An In atom (neighbours O at 2.12, 2.18, 2.29, 2.31 and 2.63 Å; H at 1.72 Å; nearest metal In at 3.38 Å; 1.72 Å from the defect) at interstitial H (charge -1; as H on metal; nearest metals In at 1.7 Å, In at 3.1 Å, In at 3.1 Å, In at 3.2 Å and In at 3.5 Å) in amorphous In2O3 was studied in r²SCAN (remark: not checked against measurements; a learned potential made the glass; usually not the lowest form at this charge; includes a lasting rearrangement of the glass; without the cell's charged background, about 0.2 eV higher per unit of positive charge; with the core hole its sign may differ), where its initial-state chemical shift of the In 1s binding energy from its mean in the defect-free film equals 0.17 eV and its initial-state In 1s core-level binding energy shift relative to the same atom in the defect-free structure equals -0.14 eV.
Within RPBE//r2SCAN+rVV10, the reaction AlMe2(OiPr) → AlMe(OiPr)* + Me* (dissociative adsorption) on clean anatase-TiO2(101) (in-plane supercell area of 1.16 nm²) (remark: not checked against measurements) is found to have an E(pre-reaction complex) − E(surface) − E(gas-phase reactant) of -0.75 eV, a final-state energy referenced to the separated reactants of -0.76 eV and a reaction energy from the separated reactants to the product, at the best site found of -0.72 eV.
Within r2SCAN+rVV10, the band of the C-C stretch of CH bonded to two C, Mo and Pt (mixed with the bend of CH bonded to two C and three Mo; skeletal bend at CH bonded to two C and three Mo; the lower in wavenumber of 2 such; one mode per cell) at the reacting site after the step Pt(MeCp)Me3 → Pt(MeCp)Me2* + Me* on Mo(110) (clean) (in-plane cell area of 1.1 nm²) (remark: not checked against measurements; other bonds also changed, which the equation doesn't show; the product may have lower forms) is found to have an absolute IR intensity A per cell (E-field perpendicular to the surface) of 1.1 km/mol.
A C atom (in C2H6NZr; bonded to 3 H and N; one of 2 alike) of the adsorbed product of the step O-H* + (O)2Zr(NMe2)2* → (O)3Zr(NMe2)* + HNMe2 (earlier: Zr(NMe2)4 binds at O-H and loses NMe2 as HNMe2, then the grafted group loses NMe2 as HNMe2 to another O-H) on amorphous SiO2 surface with OH at an areal density of 4.1 nm⁻² (θ = 0.69 nm⁻²) was studied in r2SCAN+rVV10 (remark: one small patch, and a learned potential made the glass; the surface is metastable, as it has a lower form; the product may have lower forms), where its shortest C–H bond length equals 1.09 angstrom, its length of the longest carbon–hydrogen bond equals 1.10 angstrom, its internuclear distance of the carbon-nitrogen bond equals 1.45 angstrom and its vertical distance above the highest heavy atom of the adsorbate-free surface equals 2.8 angstrom.
Within binary-encounter-Bethe (BEB) theory on Hartree-Fock orbitals with an ωB97M-V threshold, gaseous SnMe2Br2 (name: dibromodimethyltin) (remark: this method missed its lab check) is found to have a maximum of the total ionization cross section σ_ion(E) for electron collisions of 17.2 Å².
Within B2GP-PLYP-D3(BJ)//ωB97X-D3(BJ), the gas-phase dissociative ionization e⁻ + Cu(acac)(py) → Cu(py) + acac⁺ (rearranged) + 2 e⁻ (acac: acetylacetonato, py: pyridine) (remark: not checked against measurements) is found to have an E_th (thermochemical, 0 K) of 12.64 eV.
the reaction SiH3Cl* → SiH2Cl* + H* on Si-terminated Mo3Si(110) precovered with 8.9 Cl per nm² (1.35 nm² cell) was studied in rev-vdW-DF2 (remark: the saddle has no imaginary mode on a rigid slab; the layer rearranges into a higher form than its reference, and a lower one may exist; DFT didn't follow the whole path), where its length of the breaking Si-H bond in the transition state equals 1.60 angstrom, its net charge on the adsorbate at the saddle point (Bader partitioning) equals 0.03 e and its zero-point energy correction to the forward activation energy equals 0.01 eV.
m-phase ZrO2 (P21/c) with a tin content of 6.25% of all cations (polar-phase (111) in-plane lattice, ε_∥ = +2%, this phase in its lowest-energy epitaxial orientation, single quasirandom Zr30Sn2O64 supercell) was studied in PBEsol (remark: not checked against measurements), where its ε_r^S (static, mean) equals 21.8, its static relative permittivity perpendicular to the film plane, strain held fixed, long axis inclined about 55° and twofold axis about 55° to the normal, the normal within the obtuse monoclinic angle equals 22.3, its average ion-clamped dielectric constant ε_∞ equals 5.46, its smallest principal static relative permittivity, strain-clamped equals 18.3, its ε_2^S (static, ε_1^S ≤ ε_2^S ≤ ε_3^S, principal values) equals 22.9 and its largest principal static ε_r at constant strain equals 24.1.
Within optB88-vdW//rev-vdW-DF2, adsorbed SiH3 on Si-terminated NbSi2(10-12) carrying 6.5 pre-adsorbed Br per nm² (in-plane cell area 1.53 nm²) (remark: the same calculation in rev-vdW-DF2 missed its lab check on clean surfaces; the surface itself rearranges) is found to have a formation energy relative to SiH4(g) and H2(g) of -0.12 eV and an E_ads − E_ads(clean surface), positive if weaker of 0.73 eV.
Within r²SCAN, an O atom (bonded to 3 In and 1 Zn; 3.51 Å from the defect) at interstitial H (charge +1; as a hydroxyl; nearest metals Zn at 2.5 Å, In at 2.8 Å, In at 2.9 Å, In at 3.0 Å and In at 3.0 Å) in amorphous In-Ga-Zn oxide (In:Ga:Zn = 10:1:1) (remark: such values missed their lab check; a learned potential made the glass; the structure isn't a minimum in HSE06; includes a lasting rearrangement of the glass) is found to have a ¹⁷O quadrupole coupling constant (C_Q) of 3.42 MHz and an EFG tensor asymmetry of 0.69.
The reaction Mn* + PEt3(g) → Mn(PEt3)* at a top Mn atom (originally bonded to 5 Cl) on MnCl2(10-14) (1.58 nm² cell) was studied in HSE06-D3(BJ)//r2SCAN+rVV10 (remark: not checked against measurements), where its reaction energy of the ligand's uptake equals -1.54 eV.
Within PBEsol on rescaled r2SCAN geometries, one additional B atom incorporated in an amorphous Al60Ti40 matrix (averaged over cells, excluding ZPE) (remark: not checked against measurements; a site's energy may be too low, if the glass itself settled; a most stable site has a host atom moved to another place, and a lower one may have been missed; a learned potential made the glass) is found to have a heat of solution per atom at the most favorable site, relative to α-rhombohedral B of -0.95 eV and an energy barrier to diffusion E_diff of 2.10 eV.